First-principles data

crystal; case; method; binding energy relative to the valence band maximum [eV]; binding energy shift ΔEB [eV]; core-level shift excluding final-state screening [eV]; final-state contribution to the core-level shift [eV]
sphalerite-type cadmium telluride; inner-shell 3d electrons of Te atoms, reference: NiTe2, in space group 164; r²SCAN; 572.02; -0.60; -1.51; 0.91